ωB97X-D3(BJ) predicts that gaseous MnCp⁺ (sextet, cation of: (cyclopentadienyl)manganese) has a Mn-C distance (center to ligand) of 2.253 Å.
DFT-r2SCAN predicts that the Ge_Si–S_O complex in alpha-quartz silica [P3₂21] (net charge 0 e) (remark: such values missed their lab check) has an initial-state O 1s binding-energy shift from the perfect crystal (one atom 2.3 Å from the defect's centre, the lower in value of 2 sorts there) of 0.02 eV, an initial-state O 1s binding-energy shift from the perfect crystal (one atom 2.3 Å from the defect's centre, the higher in value of 2 sorts there) of 0.10 eV, an initial-state O 1s binding-energy shift from the perfect crystal (one atom 2.4 Å from the defect's centre) of 0.23 eV, an initial-state Si 2p binding-energy shift from the perfect crystal (one atom 2.6 Å from the defect's centre) of 0.11 eV, an initial-state O 1s binding-energy shift from the perfect crystal (one atom 3.1 Å from the defect's centre) of 0.05 eV and an initial-state Si 2p binding-energy shift from the perfect crystal (one atom 3.2 Å from the defect's centre) of -0.03 eV.